Simulation summary

Crystal & Method & Log10 of the forward rate constant in s⁻¹ (200 °C) & Log10 of the forward rate constant in s⁻¹ (300 °C) & Log10 of the forward rate constant in s⁻¹ (400 °C) & Log10 of the backward rate constant in s⁻¹ (300 °C, per site at unit coverages) & Log10 of the reaction probability per collision from the gas (300 °C) \\
\hline
ZnF2* → ZnF* + F* on Ir(111) & harmonic transition-state theory on RPBE//rev-vdW-DF2 & 11.1 & 11.3 & 11.4 & 11.2 & 0.0 \\